Calculated properties

| Formula | Space group | Case | Method | Remark | Result |
|---|---|---|---|---|---|
| AlSb | F-43m | W on Al's site | HSE06 | unreliable, as a larger cell changes the relaxation energy greatly | structural relaxation energy after a defect of charge +1 captures an electron 0.15 eV |
| wurtzite ZnO | P63mc | Zn-site Cu complexed with a missing Zn atom, total spin moment of 3 μB in the 0 charge state and 2 μB in the -1 charge state | r2SCAN | such values missed their lab check | Franck–Condon shift dFC in charge state 0, from the geometry of charge state -1 0.24 eV; SHR in charge state 0, from the geometry of charge state -1 4.7; effective phonon frequency ħΩ for charge state 0 in the 0/-1 configuration coordinate diagram 21 meV; Franck–Condon shift dFC in charge state -1, from the geometry of charge state 0 0.26 eV; SHR in charge state -1, from the geometry of charge state 0 5.1; effective phonon frequency ħΩ for charge state -1 in the 0/-1 configuration coordinate diagram 23 meV |
| ordered Hf0.5Zr0.5O2 | Pc | missing O atom complexed with H in an interstitial position, on the O sublattice with 2 Hf and 2 Zr neighbours, average bond length 2.19 Å, total magnetization 0 μB for q = -1 and 1 μB for q = -2, in a metastable structure at q = -2 | r2SCAN | one charge would lose its carrier to a band; from an extrapolated curve; such values missed their lab check | Franck–Condon shift dFC in charge state -2, from the geometry of charge state -1 0.54 eV; SHR in charge state -2, from the geometry of charge state -1 15 |
| bixbyite In2O3 | - | In-site Co, 6-coordinate In site, mean In–O bond length 2.18 Å, spin-only moments 3 μB (charge +1) and 4 μB (charge 0), charge +1 in a higher-lying local minimum | r2SCAN | a lower electronic state was found; the spin is unsure; such values missed their lab check | Franck–Condon shift dFC in charge state +1, from the geometry of charge state 0 0.71 eV; SHR in charge state +1, from the geometry of charge state 0 17; effective phonon frequency ħΩ for charge state +1 in the +1/0 configuration coordinate diagram 35 meV; Franck–Condon shift dFC in charge state 0, from the geometry of charge state +1 0.97 eV; SHR in charge state 0, from the geometry of charge state +1 32; effective phonon frequency ħΩ for charge state 0 in the +1/0 configuration coordinate diagram 26 meV |
| Te1 Zn1 | F-43m | Zn-site Sn, total spin moment of 1 μB in the +1 charge state and 0 μB in the 0 charge state | DD-r2SCAN | such values missed their lab check | Franck–Condon shift dFC in charge state +1, from the geometry of charge state 0 0.26 eV; SHR in charge state +1, from the geometry of charge state 0 19; effective phonon frequency ħΩ for charge state +1 in the +1/0 configuration coordinate diagram 13 meV; Franck–Condon shift dFC in charge state 0, from the geometry of charge state +1 0.28 eV; SHR in charge state 0, from the geometry of charge state +1 20; effective phonon frequency ħΩ for charge state 0 in the +1/0 configuration coordinate diagram 13 meV |
| α-CaF2 | - | Ca-site La, total spin moment of 0 μB in the +1 charge state and 1 μB in the 0 charge state | HISS | from an extrapolated curve; such values missed their lab check | Franck–Condon shift dFC in charge state 0, from the geometry of charge state +1 1.53 eV; SHR in charge state 0, from the geometry of charge state +1 37 |
| monoclinic Ga2O3 | - | O-site C complexed with H in an interstitial position, 3-coordinate O site, mean O–Ga bond length 1.91 Å, spin-only moments 0 μB (charge +1) and 1 μB (charge 0), charge +1 in a higher-lying local minimum | r2SCAN | a lower electronic state was found; one charge is never the lowest (negative U); such values missed their lab check | Franck–Condon shift dFC in charge state +1, from the geometry of charge state 0 1.95 eV |
| α-Al2O3 | - | O-site C complexed with a missing O atom, total magnetic moment 1 μB for q = +1 and 0 μB for q = 0, metastable configuration at q = +1 | DD-r2SCAN | such values missed their lab check | Franck–Condon shift dFC in charge state +1, from the geometry of charge state 0 1.35 eV; SHR in charge state +1, from the geometry of charge state 0 20; effective phonon frequency ħΩ for charge state +1 in the +1/0 configuration coordinate diagram 59 meV; Franck–Condon shift dFC in charge state 0, from the geometry of charge state +1 1.31 eV; SHR in charge state 0, from the geometry of charge state +1 19; effective phonon frequency ħΩ for charge state 0 in the +1/0 configuration coordinate diagram 58 meV |